Computed values

Calculations on Pb3STe2 (Immm) (-1.5% biaxial strain in the (010) plane) with r2SCAN yield a volume of 31.2 Å³/atom.
With r2SCAN+D3(BJ), we obtain for C2H6Cl2SO (P2_1) (at 4 GPa) a volume of 10.4 Å³/atom.
With OFR2, we obtain for CrTa4ZrB6 (P2/m) a volume of 11.8 Å³/atom.
With r2SCAN, we obtain for Ir4Mg2SrSi4 (I-42m) (at 5 GPa) a volume of 17.4 Å³/atom.
Calculations on GeSi10C5 (P3m1) (at 12 GPa) with SevenNet-0 (machine-learned potential) yield a volume of 12.0 Å³/atom.
Calculations on Sn3Co2 (P-3m1) with r2SCAN yield a volume of 17.5 Å³/atom.
Calculations on Ga7N5P2 (R3m) with PET-OMat-S (machine-learned potential) yield a volume of 14.0 Å³/atom.
With MACE-MPA-0 (machine-learned potential), we obtain for Sr3Mn2O5 (Immm) a volume of 15.5 Å³/atom.